DFT results

| compound | symmetry | case | method | remark | result |
|---|---|---|---|---|---|
| bare silicon (100) with p(2×2) dimer buckling | - | one impact of a neutral 5 eV F atom, normal incidence, aimed 0.1 Å from the topmost Si atom, impact parameters 0.10 Å to top-layer Si and 1.82 Å to Si lying 1.4 Å below the top, slab temperature 0 K, at maximum force on the projectile | r²SCAN molecular dynamics | the total energy wasn't well conserved; one trajectory, not a mean | kinetic energy of the projectile 1.07 eV |
| interstitial Ni in H-free amorphous SiOC at 9% C | - | charge state -1, EF at midgap, averaged over the lowest-energy site of each cell | HSE06 on r²SCAN geometries | not checked against measurements; the glass is a bond-switching model | solution energy (against a free Ni atom) -0.85 eV |
| gas-phase dissociation MgCp(OSiMe3)⁻ → MgCp + OSiMe3⁻ | - | - | ωB97M-V//ωB97X-D3(BJ) | not checked against measurements | dissociation energy at 0 K 2.25 eV |
| intermetallic OsAl | Pm-3m | suspended 1.47 nm diameter [100]-oriented nanowire, wire stoichiometry Al19Os19, 38 atoms in the 1D unit cell | r²SCAN | magnetic here, unlike the bulk, perhaps spuriously | mean change in bond length on relaxing from the ideal cut -0.8 %; largest distance between nuclei across the wire 13.9 Å |
| aqueous cleavage of the Si-Si bond of SiH-Si at a corner of a ten-atom cage cut from silicon and capped with H, as on a (111) face (a cluster model of silicon) by acid hydrolysis with H3O⁺ | - | 3 more waters included explicitly, 1 mol dm⁻³ etchant, proceeds directly with no adduct | ωB97M-V/SMD//B3LYP-D4 | this method missed its lab check; probably too high, as the hydronium must stay beside the bond | Gibbs energy barrier at 25 °C (largest rise from the reactants or any minimum reached first) 194.2 kJ/mol; log10 of the Eyring rate per bond in s⁻¹ (25 °C, 1 mol/L of etchant) -21.2; log10 of the second-order Eyring rate constant per bond in L mol⁻¹ s⁻¹ (25 °C, dilute limit) -21.2 |
| 2H-MoS2 | P63/mmc | Ce on Mo's site | HSE | less sure for a partly filled d or f shell; not checked against measurements | transition level below conduction band (-1/-2) 0.64 eV |
| wurtzite AlN | - | N_{i}-Hf_{Al} associate, charge +1, C1 but nearly Cs symmetry, local vibrational mode: the only one, mainly a stretch of N-N | PBEsol at r²SCAN's lattice | the structure changed as it relaxed | harmonic wavenumber 1262 cm-1 |
| Ni | Fm-3m | step along [011] on the (100) surface, unreconstructed, one layer high, from the vicinal (5 -1 1) surface with terraces 6.1 Å wide, for the Ni atom with 8 neighbours within 2.94 Å | GGA-PBEsol | - | outward displacement from the bulk site (normal to the vicinal surface) -0.04 Å; mean change in its bond lengths from the bulk -1.2 %; centre of its occupied d states (relative to the Fermi level) -1.73 eV; atomic magnetic moment 0.74 μB |
| gas-phase protolysis TiCpCl3 + HI → TiCl3I + CpH | - | - | PBE0-D3(BJ)//ωB97X-D3(BJ) | the same calculation in ωB97M-V missed its lab check on transition metals' reaction enthalpies | reaction enthalpy at 298 K 38.9 kJ/mol |
| 2×1-reconstructed Ge(001), otherwise H-terminated | - | reaction Br* + H* → HBr(g) (recombinative desorption) at facing atoms of two dimer rows (Ge-Br and Ge-H), A = 2.56 nm² per surface cell | r²SCAN+rVV10 | - | Br-H distance at the transition state (a bond that the reaction forms) 1.50 Å; Ge-H distance at the transition state (a bond that the reaction breaks) 2.11 Å; Ge-Br distance at the transition state (a bond that the reaction breaks) 3.58 Å; lower bound on the transition state's imaginary frequency 15 cm-1 |
| niobium nitride (Nb4N3) | I4/mmm | vacancy-assisted yttrium migration, substituting for Nb, as a complex with a vacant Nb site | optB86b-vdW on r²SCAN geometries | not checked against measurements; activation energies built on it missed their lab check | migration barrier (within the (001) plane) 3.87 eV; upper bound on the migration barrier (in all three dimensions) 4.59 eV; top of the highest hop in which the guest moves (above the lowest guest-vacancy pair) 3.87 eV |
| single adsorbed gold atom on (111)-oriented silver strained 3% in biaxial tension | - | - | GGA-PBEsol | the same calculation in r2SCAN+rVV10 missed its lab check on metal adatoms | adsorption energy from the free atom (negative if bound) -3.031 eV |
| Si-N bond-breaking reaction in wet etching of silicon nitride by aqueous HF plus H3O⁺ (cluster model Si(OH)3-NHSi(NH2)3) | - | explicit solvation by 3 extra waters, 1 molar etchant in preassociated form, associative channel | ωB97M-V/SMD//B3LYP-D4 | this method missed its lab check; ωB97M-V's Si-N barriers are far below those from measured etch rates | Gibbs energy barrier at 25 °C (largest rise from the reactants or any minimum reached first) 34.8 kJ/mol; log10 of the Eyring rate per bond in s⁻¹ (25 °C, 1 mol/L of preassociated etchant) 6.7 |
| 3C-SiC | - | point defect Pt_{Si}, 3C polytype, charge +1, spin 1/2, about C1 symmetry, nucleus: C with 4 Si at 1.88 to 1.89 Å, 4.76 Å from the atom with the most spin, mean of 2 alike | PBEsol on HSE06 geometries | - | isotropic ¹³C hyperfine coupling a 18.2 MHz; axial ¹³C hyperfine coupling b (A∥ = a + 2b) 2.61 MHz; net spin on the atom (in its Voronoi cell) 0.026 electrons |
| C_O-H complex near the a-Al2O3/a-InGaZn4O7 interface | - | in the amorphous InGaZn4O7, 1.9 Å away from interface 1 | HSE | one site in one model; the passivant doesn't stay bonded at the defect | net spin moment (charge state 0) 1 μB; largest Hirshfeld spin of one atom, on C (charge state 0) 0.57 μB |
| amorphous SiO2 with 4.1 F atoms/nm² | - | surface Si atom (bonded to 3 O, and to O of the adsorbate; 3.3 Å below the adsorbate-free surface's top heavy atom) beside adsorbed atomic O, surface concentration Γ = 0.69 nm⁻² | HSE06 ΔSCF on r²SCAN+rVV10 geometries | its lab check passed, but had no case like this; one small patch, and a learned potential made the glass; the surface is metastable, as it has a lower form; a bond of the surface opens | core-level Si 2p3/2 binding energy (from the vacuum level of the adsorbate-free surface, calibrated to one measured line) 109.41 eV; core-level Si 2p3/2 binding-energy shift (relative to the substrate's own line) -0.16 eV |